Calculated properties

DFT (PBEsol) run on cubic RbH (Fm-3m), using the KH cell parameters finished: computed smallest valence-to-conduction band gap at the same k-point = 2.499 eV
DFT (PBE) run on tetragonal Na2MnZnSb2 (P-4m2), biaxially strained by +3% in the (001) plane finished: maximum spin magnetic moment on a single atom = 3.855 μB, elastic strain energy = 7.917 meV per atom, average of the two in-plane principal stresses (tension taken as positive) = 1.681 GPa